Calculated properties

Q: What does mBEEF give for FrCdP(100) (space group P4/nmm) (t_film = 11.2 Å) (remark: doubtful: it includes the strain energy of another functional's geometry)?
A: The surface energy is 0.34 J m⁻².

Q: What does DFT (PBEsol) give for SrPtO3(11-20) (space group R-3) (t_film = 8.3 Å)?
A: The surface energy is 0.99 J m⁻².

Task: estimate the BEEF-vdW result for ZrPo(10-10) (space group P63/mmc) (t_film = 16.3 Å) (remark: doubtful: it includes the strain energy of another functional's geometry).
Answer: surface energy 0.63 J m⁻²

Task: estimate the PET-OMat-S (machine-learned potential) result for ordered Cd0.5Hg0.5S0.5Se0.5(11-20) (space group P3m1) (t_film = 8.5 Å).
Answer: surface energy 0.17 J m⁻²

Task: estimate the PET-OMat-S (machine-learned potential) result for NbNi3(0001) (space group P63/mmc) (t_film = 4.3 Å).
Answer: surface energy 1.98 J m⁻²

Q: What does DFT (LDA) give for ZrNi4P2(001) (space group P42/mnm) (t_film = 8.9 Å) (remark: doubtful: it includes the strain energy of another functional's geometry)?
A: The surface energy is 2.47 J m⁻².

Task: estimate the hybrid DFT (HSE06) result for ScPd4Au5(001) (space group P-1) (t_film = 12.1 Å) (remark: doubtful: it includes the strain energy of another functional's geometry).
Answer: surface energy 1.22 J m⁻²

Q: What does hybrid DFT (HSE06) give for the (11-20) surface of VHfNbC3 (space group P3m1) (7.8 Å film) (remark: doubtful: it includes the strain energy of another functional's geometry)?
A: The surface energy is 3.33 J m⁻².

Q: What does SevenNet-0 (machine-learned potential) give for Sm2BiO2(101) (space group I4/mmm) (t_film = 11.3 Å)?
A: The surface energy is 0.67 J m⁻².

Task: estimate the DFT (PBEsol) result for ordered BaZnSi0.5Sn0.5(11-20) (space group P-6m2) (t_film = 6.7 Å).
Answer: surface energy 0.82 J m⁻²

Q: What does hybrid DFT (HSE06) give for Nb2Ru3Al(101) (space group P4/mmm) (t_film = 11.7 Å) (remark: doubtful: it includes the strain energy of another functional's geometry)?
A: The surface energy is 2.83 J m⁻².

Q: What does DFT (r2SCAN) give for AlSnS2(11-20) (space group R-3m) (t_film = 3.5 Å)?
A: The surface energy is 0.27 J m⁻².

Q: What does PET-OMAD-S (machine-learned potential) give for ReB2-type RuB2(10-10) (t_film = 10.0 Å)?
A: The surface energy is 2.51 J m⁻².

Task: estimate the HISS result for the (100) surface of CsBi2F7 (space group Cmmm) (7.3 Å film) (remark: doubtful: it includes the strain energy of another functional's geometry).
Answer: surface energy 0.24 J m⁻²

Q: What does PET-OMat-S (machine-learned potential) give for RuNi2Al3(101) (space group P4/mmm) (t_film = 5.6 Å)?
A: The surface energy is 2.28 J m⁻².

Task: estimate the rMS-RPBEl result for Ag2HgGeS3Se(010) (space group Cm) (t_film = 7.9 Å) (remark: doubtful: it includes the strain energy of another functional's geometry).
Answer: surface energy 0.07 J m⁻²

Task: estimate the PET-MAD-S 1.6+D3(BJ) (machine-learned potential) result for monoclinic ZnAs2(001) (t_film = 7.8 Å).
Answer: surface energy 0.84 J m⁻²

Task: estimate the SG4 result for the (100) surface of Zn2CdTe3 (space group Cmc21) (6.6 Å film) (remark: doubtful: it includes the strain energy of another functional's geometry).
Answer: surface energy 0.25 J m⁻²

Q: What does PET-OMAD-S (machine-learned potential) give for Zr4GeC2S(11-20) (space group P-6m2) (t_film = 8.4 Å)?
A: The surface energy is 2.21 J m⁻².

Task: estimate the HSE12s result for ordered YGa0.2Al0.8(110) (space group P4/mmm) (t_film = 5.0 Å) (remark: doubtful: it includes the strain energy of another functional's geometry).
Answer: surface energy 1.11 J m⁻²

Task: estimate the r2SCAN+rVV10 result for ordered ScTe0.5S0.5(11-20) (space group R3m) (t_film = 7.5 Å) (remark: doubtful: it includes the strain energy of another functional's geometry).
Answer: surface energy 1.14 J m⁻²

Q: What does MACE-MPA-0 (machine-learned potential) give for Ti2Ta2Ru3Cu(11-20) (space group R3m) (t_film = 10.9 Å)?
A: The surface energy is 1.95 J m⁻².

Q: What does DFT (PBEsol) give for ordered In0.2Al0.8P0.2Sb0.8(100) (space group I-4) (t_film = 4.8 Å)?
A: The surface energy is 0.89 J m⁻².

Task: estimate the DFT (PBEsol) result for Ti3MoRh2(110) (space group P4/mmm) (t_film = 8.8 Å).
Answer: surface energy 2.33 J m⁻²